r2SCAN on HSE06 geometries gives S on N's site next to a vacancy of Al in wurtzite AlN [P63mc] (charge +1, spin 3/2, about Cs symmetry, nucleus: Al with 4 N at 1.88 to 1.90 Å, 1.88 Å from the atom with the most spin) (remark: the ground state is unsure) an aluminum-27 nuclear quadrupole coupling eQV_zz/h of 3.44 MHz and an integrated spin magnetization in the atom's Voronoi volume of -0.005 electrons. PBEsol on HSE06 geometries predicts that Ca on Al's site next to Hf on Al's site in α-Al2O3 [R-3c] (charge +1, spin 1/2, about C1 symmetry, nucleus: Al with 6 O at 1.80 to 2.01 Å, 1.97 Å from the atom with the most spin) has an aluminum-27 nuclear quadrupole coupling eQV_zz/h of 4.69 MHz and an integrated spin magnetization in the atom's Voronoi volume of -0.005 electrons.